We ran r2SCAN+rVV10 on HeAlF3 (space group Pm-3m, No. 221) and found that its formation energy per atom is -3.10 eV atom⁻¹.